At the PBEsol ΔSCF on r2SCAN geometries level, Zn on Ga's site next to a vacancy of O in beta-Ga2O3 (space group C2/m) (charge +1, on the O site with 3 Ga at 1.84 to 1.94 Å and the Ga site with 4 O at 1.84 to 1.87 Å, atom: Ga with 5 O at 1.89 to 2.02 Å, 2.2 Å from the defect) (remark: such values missed their lab check, which had only other elements) shows a gallium 2p core-electron binding energy minus its value at the same site in the defect-free lattice of 0.88 eV and a Ga 2p BE shift referenced to the mean over Ga sites in the pristine host of 0.81 eV.
At the one-shot HSE06 on r2SCAN+rVV10 orbitals and geometries level, a vacuum-separated Hf₀.₅Zr₀.₅O₂ (110) slab containing 8 cation layers and constructed from the monoclinic structure (space group P21/c) (Hf and Zr in alternate planes, with 3 NH3 taken up on each face per 38 Å² cell) (remark: not checked against measurements; some molecules are loosely bound and turn easily; sensitive to the arrangement of H; the k-mesh can miss a band edge) shows an ionization energy of the surface with the higher vacuum level of 6.11 eV, an ionization energy (IE) on the side with the lower vacuum energy of 6.06 eV, an electron affinity (E_vac − EC), higher-E_vac face of 0.70 eV, a χ (surface with lower E_vac) of 0.65 eV and a computed bandgap energy (counting any surface states) of 5.40 eV.
At the HSE06 level, O-vacancy defect near the interface of an amorphous La₂O₃ film on amorphous SiO₂ (0.3 Å into the amorphous SiO2 from interface 1) (remark: one site in one model; shallow levels aren't counted) shows an equilibrium trap charge state with EF at Ev of a-La₂O₃ of 2 e and a stable defect charge for the Fermi level at the bottom of the conduction band of amorphous La₂O₃ of 0.00 e.
At the r2SCAN level, substitutional Ga complexed with substitutional Al (Ga_Si–Al_Si) in silicon-I (net spin 1 μB at charge -1 and 0 μB at charge -2) (remark: the pair isn't bound at some charges; such energies were too low in their lab check) shows a Franck-Condon photoionization energy for electron release from charge -2 of 0.21 eV and a classical (Franck-Condon) emission energy for radiative hole capture at charge -2 of 0.57 eV.
At the HSE06-D3(BJ)//r2SCAN+rVV10 level, the ligand transfer F* + AlH(CH3)2 → H* + AlF(CH3)2, which hands H to a top Al atom (originally bonded to 2 O and 2 F) on F-covered amorphous Al₂O₃ (7.2 F atoms/nm²) (1.11 nm² cell) (remark: not checked against measurements; one patch of a glass that a learned potential made; the surface is metastable, as it has a lower form) shows a lowest bound-state energy found, referenced to the separated reactants of -2.41 eV and a ΔE (most strongly bound state found → separated products) of 2.26 eV.
At the HSE06 level, a substitutional Ni impurity at the Al site (Ni_Al) in ordered Ga₀.₅Al₀.₅Sb (space group P-4m2) (an ordered alloy, with the pure elements as reservoirs) (remark: a hybrid suits this metal reservoir poorly; not checked against measurements) shows a defect formation enthalpy with the Fermi energy at midgap of 1.12 eV, a ground-state defect charge for EF − EV = Eg/2 of -1 e, a defect formation energy of the 0 charge state for EF at the valence band edge of 1.48 eV, a defect formation energy of the -1 charge state for EF at the valence band edge of 1.67 eV and a defect formation energy of the -2 charge state for EF at the valence band edge of 2.52 eV.
At the level of a mean-field microkinetic model on optB88-vdW//rev-vdW-DF2 (worse than guessing on published processes), a thermal ALD process for MoSi₂ with a Mo(PF₃)₆ dose, then a SiH₃N(CH₃)₂ dose, on Mo/Si-terminated tetragonal MoSi₂(110) (doses: 10 Pa for 2 s then 100 Pa for 10 s, with 5 s purges) (remark: this model missed its lab check; no growth of MoSi2, with solid SiC favoured; that may be false, as this functional puts deposition too far uphill) shows a net Mo loading per cycle at T = 100 °C of 0.00 atoms/nm² and a net Si loading per cycle at T = 100 °C of 0.00 atoms/nm².
According to ωB97M-V/SMD//B3LYP-D4 with 12 explicit outer waters, [Hf(C₃H₂O₄)₂(OH)(H₂O)₂]⁻ in aqueous solution (pentagonal bipyramidal, singlet, ligand bound by 4 carboxyl O; ligand, in any protonation state: malonate) has a sum of IAO charges on the outer-shell water molecules of -0.18 e.
According to r2SCAN ΔSCF, an O atom (of a hydroxyl; neighbours Zn at 2.07 Å (which has 4 O), In at 2.15 Å (5 O), In at 2.35 Å (6 O); H at 0.995 Å; 0.99 Å from the defect) at an O vacancy holding two H (charge +2; as one H on metal and a hydroxyl; the missing O was bonded to 2 In and 2 Zn; nearest metals Zn at 1.8 Å, In at 2.4 Å, In at 2.4 Å, Zn at 2.8 Å and Zn at 3.6 Å) in amorphous In-Zn-O with In:Zn = 1:5 (remark: a learned potential made the glass; without the cell's charged background, about 0.2 eV higher per unit of positive charge) has a ΔEB(O 1s) with respect to the pristine-film O average of 1.94 eV.
According to HSE06 on r2SCAN geometries, an O atom (bonded to 1 In and 3 Zn at 1.97 to 2.17 Å) in amorphous In-Zn-O with In:Zn = 1:3 (defect-free, quenched sample 7) (remark: such values missed their lab check; a learned potential made the glass) has an electric quadrupole coupling constant C_Q of the O-17 nucleus of -3.99 MHz.
According to HISS, a substitutional Zr impurity at the Si site complexed with a substitutional Al impurity at the Si site (Zr_Si–Al_Si) in α-quartz silicon dioxide (space group P3₂21) (net spin 2 μB at charge +1 and 1 μB at charge 0, in a metastable form at charge +1) (remark: the same atoms are lower as another defect; such values missed their lab check) has a ħΩ (charge +1, +1/0 configuration coordinate) of 27 meV, a lattice relaxation energy in charge state 0, starting from the relaxed structure of charge state +1 of 1.48 eV, a Huang–Rhys factor on the q = 0 potential energy surface, starting from the q = +1 structure of 43, a ħΩ (charge 0, +1/0 configuration coordinate) of 28 meV and a PL FWHM (0 K, electron capture, initial charge +1) of 0.60 eV.
At the harmonic transition-state theory on rev-vdW-DF2 level, the reaction Rh(Me-amd)(CO)2* → Rh(Me-amd)(CO)* + CO* on Rh(111) precovered with 10.2 O per nm² (1.57 nm² cell, Me-amd: N,N'-dimethylacetamidinate) (remark: this method missed its lab check on clean surfaces' barriers; may be too fast, as any rise to the separated fragments isn't counted) shows a log10 of the forward rate constant in s⁻¹ at 200 °C of 11.0, a log10 of the forward rate constant in s⁻¹ at 300 °C of 11.5, a log10 of the forward rate constant in s⁻¹ at 400 °C of 11.9 and a log10 of the reactive sticking probability at 300 °C, assuming no blocking by the layer of 0.0.
At the HSE06 on r2SCAN geometries level, an O atom (bonded to 2 In and 2 Zn at 2.00 to 2.45 Å) in amorphous In-Zn-O with In:Zn = 1:1 (defect-free, quenched sample 7) (remark: such values missed their lab check; a learned potential made the glass) shows an electric quadrupole coupling constant C_Q of the O-17 nucleus of 5.48 MHz.
According to rev-vdW-DF2, the reaction MoH2Cp2(g) + 2/3 H2(g) → Mo(s) + 10/3 CH3CCH(g) (remark: this method missed its lab check, putting depositions too far uphill) has an electronic energy of reaction of 4.32 eV, a reaction free energy at 200 °C with each gas at 1 bar of 2.51 eV, a reaction free energy at 300 °C with each gas at 1 bar of 2.12 eV and a reaction free energy at 400 °C with each gas at 1 bar of 1.74 eV.
At the r2SCAN level, an O atom (bonded to 2 In and 2 Zn; 3.80 Å from the defect) at interstitial H (charge +1; as a hydroxyl; nearest metals Zn at 2.4 Å, Zn at 2.4 Å, In at 2.5 Å, In at 2.6 Å and In at 2.7 Å) in amorphous In-Ga-Zn oxide (In:Ga:Zn = 2:1:3) (remark: such values missed their lab check; a learned potential made the glass) shows an electric quadrupole coupling constant C_Q of the O-17 nucleus of 2.10 MHz and a η (EFG) of 0.39.
At the HSE06 level, In_Hf defect near the interface between amorphous HfO₂ and the amorphous In₃GaZn₂O₈ beneath it (2.1 Å into the amorphous HfO2 from interface 1, at a site bonded to 8 O) (remark: one site in one model) shows a net spin moment, q = -1 of 0.00 μ_B, a shortest bond distance from the In atom, to a neighbouring O, charge state -1 of 2.048 Å and a partial charge of the indium atom from intrinsic atomic orbitals, charge state -1 of 1.11 e.
At the PBEsol on r2SCAN+rVV10 geometries level, the Pd(001)/w-Al₀.₆₇Sc₀.₃₃N(0001)/Pd(001) capacitor in short circuit (8 cation planes thick, ordered alloy with zigzag chains of the rarer cation, fcc Pd strained to fit the film, abrupt single-domain model) (remark: not checked against measurements; the electrode is strained by up to 6.7%; an electrode reconstructed) shows an electric field across the film thickness (negative when opposing the polarisation) of -2.9 MV/cm.
At the r2SCAN molecular dynamics level, the Te recoil in antimony(III) telluride (Sb₂Te₃) (tetradymite structure, bonded to 3 Sb, 140-atom cell at 0 K, at r2SCAN+rVV10's lattice, kicked along [-1 0.34 0.66 -0.45], 100° from pointing at a bonded neighbour, on a line that passes 1.7 Å from the Te atom 3.5 Å ahead, one trajectory after a recoil of 17.2 eV) shows a PKA displacement at t = 77.66 fs of 3.08 Å, a PKA displacement at t = 116.51 fs of 3.45 Å, a PKA displacement at t = 176.63 fs of 3.44 Å, a PKA displacement at t = 266.63 fs of 3.66 Å, a PKA displacement at t = 394.13 fs of 3.36 Å and a PKA displacement at t = 589.13 fs of 2.55 Å.
According to HSE06, interstitial O near the interface of Hf₀.₅Zr₀.₅O₂/SiO₂ on Si(001) (0.2 Å into the amorphous SiO2 from interface 3, the second interface of SiO2 with Hf0.5Zr0.5O2, bonded to 1 Hf + 2 Si at charge -2) (remark: one site in one model) has a net spin moment, q = -2 of 0.00 μ_B, a shortest bond distance from the O atom, to a neighbouring Si, charge state -2 of 1.656 Å and a partial charge of the oxygen atom from intrinsic atomic orbitals, charge state -2 of -0.92 e.
At the rev-vdW-DF2//r2SCAN+rVV10 level, the reaction Y(CF3COO)* + CF3COOH(g) → Y(CF3COO)2* + H* (on O) at a top Y atom (originally bonded to 5 O) on clean (111) surface of bixbyite Y₂O₃ (1.94 nm² cell) (remark: not checked against measurements; a state may be metastable) shows a ΔE_rxn for the ligand-uptake step of -1.75 eV.
According to PBEsol, Nᵢ migration in zircon (ZrSiO₄) (path: the lowest for long-range travel, charge +3) (remark: not checked against measurements) has a lowest eigenvalue of the saddle-point elastic dipole tensor relative to the orientation-averaged ground state (positive for lattice expansion) of -2.1 eV, an intermediate principal value of the saddle-point elastic dipole tensor relative to the orientation-averaged ground state (positive = expansive) of 3.7 eV and a largest principal value of the saddle-point elastic dipole tensor relative to the orientationally averaged ground-state dipole tensor (positive for lattice expansion) of 7.4 eV.
According to RPBE//r2SCAN+rVV10, the removal of one surface atom as Ge(g) on Ge(110), with one H on each top Ge atom, after adsorbing 1.5 O per nm² (1.36 nm² cell) (remark: not checked against measurements; an upper bound) has a lowest removal energy found among the sites, with any ligands supplied by the surface of 4.88 eV.
According to transition-state theory with Eckart tunneling on ωB97M-V//ωB97X-D3(BJ), the vapor-phase ligand metathesis of SnH₃Cl with BH₃ giving SnH₄ and BH₂Cl (remark: not checked against measurements; overstated, as the saddle lies below the reactants) has a base-10 logarithm of the high-pressure-limit probability of reaction per collision at 100 °C of -4.8, a base-10 logarithm of the high-pressure-limit probability of reaction per collision at 200 °C of -4.6, a base-10 logarithm of the high-pressure-limit probability of reaction per collision at 300 °C of -4.4 and a base-10 logarithm of the high-pressure-limit probability of reaction per collision at 400 °C of -4.3.
According to HSE06, a substitutional Pd impurity at the Al site (Pd_Al) in wurtzite aluminum nitride (space group P6₃mc) (charge 0, spin 3/2, about C3v symmetry, nucleus: N with 3 Al at 1.86 to 1.88 Å and 1 Pd at 2.08 Å, 2.08 Å from the atom with the most spin, mean of 4 alike) has an isotropic part of the nitrogen-14 hyperfine tensor of 8.25 MHz, a ¹⁴N dipolar HFCC A_dip (A∥ = A_iso + 2A_dip) of 4.09 MHz, an e²Qq/h (¹⁴N) of 2.31 MHz, a quadrupole asymmetry parameter of 0.01, a Voronoi spin population of the atom of 0.321 electrons and a PAW-sphere s spin population of the atom of 0.012 electrons.
At the PBEsol level, Ru (space group Fm-3m) (under a constant hydrostatic pressure of 8 GPa, in tension along [100], other stresses relaxed, stress and strain counted from the hydrostatic state) (remark: past the first instability in r2SCAN) shows a true tensile stress at 10% strain of 35.2 GPa, a true tensile stress at 12.5% strain of 42.3 GPa, a true tensile stress at 15% strain of 48.2 GPa, a true tensile stress at 17.5% strain of 52.5 GPa, a true tensile stress at 20% strain of 55.4 GPa and a true tensile stress at 22.5% strain of 56.7 GPa.
According to r2SCAN, substitutional Co_Si at the coincidence-site interface of C54-structure TiSi₂(001) with 3C-SiC(111) terminated by Si (substituting on the most compressed Si site, one solute atom per 0.59 nm², matched at 3:7 surface cells, rotated by 10.7°, SiC strained by 1.6% and 1%, with a the shortest axis and c the longest) (remark: not checked against measurements; an idealized interface, with no sites tried inside the SiC; the solute relaxes over 1 Å off that site) has an energy change on moving the solute from a substitutional site in bulk TiSi₂ to the segregation site of -1.26 eV.
At the r2SCAN level, wurtzite GaN in which Ca replaces 18.8% of the cations and 6.25% of the N sites are left vacant for charge compensation (stress-free, one quasi-random Ga39Ca9N45 cell, single domain) (remark: not checked against measurements) shows a stiffness coefficient C11 of 232 GPa, a stiffness coefficient C12 of 102 GPa, a stiffness coefficient C13 of 82 GPa, a stiffness coefficient C33 of 238 GPa and a stiffness coefficient C44 of 64 GPa.
According to r2SCAN+rVV10//rev-vdW-DF2, SiH(CH₃)₃(ads) → Si(CH₃)₃(ads) + H(ads) on the Pt(111) surface (remark: the same calculation in rev-vdW-DF2 missed its lab check; the path may rise further; it probably has a faster way to split; only an estimate, as no saddle converged) has an activation barrier relative to the adsorbed reactant of 0.43 eV and a transition-state energy referenced to the vapor-phase reactant of -0.22 eV.
According to RPBE//rev-vdW-DF2, SiH₃N(CH₃)₂* dissociation into SiH₂N(CH₃)₂* and H* on Si-terminated NiSi₂(111) with 15.6 preadsorbed Ni atoms per nm² (1.15 nm² cell) has an activation barrier relative to the adsorbed reactant of 0.53 eV and a transition-state energy referenced to the vapor-phase reactant of -0.54 eV.
At the rev-vdW-DF2 on r2SCAN+rVV10 geometries level, one C atom on free-standing monolayer h-BN with a four-atom hole (one N and its three neighbours) (remark: barely checked against measurements) shows a binding energy at the most stable site (relative to the free atom, positive if bound) of 9.72 eV and a relative stability vs an adatom on the pristine sheet at the deepest site (negative = more stable) of -8.58 eV.
According to HSE06, an N vacancy near the interface of SiO2 on Si3N4 (model 2) (6.3 Å into the amorphous Si3N4 from interface 2, at a site bonded to 3 Si, Fermi level at the VBM of amorphous Si3N4, against N2 molecules) (remark: one site in one model; not checked against measurements) has a defect formation energy in charge state +2 of 0.41 eV, a defect formation energy in charge state +1 of 1.53 eV, a defect formation energy in charge state 0 of 3.05 eV and a defect formation energy in charge state -1 of 5.66 eV.
According to r2SCAN, a substitutional F impurity at the O site complexed with a substitutional Ba impurity at the Hf site (F_O–Ba_Hf) in monoclinic hafnia (charge -3, on the O site with 3 Hf at 2.04 to 2.14 Å) (remark: such values missed their lab check) has an O 1s EB(defective) − EB(pristine) in the initial-state picture for an atom 2.5 Å from the defect centre of -1.02 eV, an O 1s EB(defective) − EB(pristine) in the initial-state picture for an atom 2.7 Å from the defect centre of -0.88 eV, an initial-state ΔBE(O 1s) w.r.t. perfect crystal (one atom at r = 2.9 Å from defect center, 3rd highest value of 3 site types at this r) of -0.78 eV, an oxygen 1s initial-state chemical shift in binding energy, referenced to the perfect lattice, for the atom with the 2nd highest value among 3 distinct kinds lying 2.9 Å from the centre of the defect of -0.66 eV, an initial-state O 1s BE shift vs. pristine bulk (one atom at 2.9 Å from the defect center, highest-valued of 3 distinct environments there) of -0.23 eV and an O 1s EB(defective) − EB(pristine) in the initial-state picture for an atom 3.0 Å from the defect centre of -0.90 eV.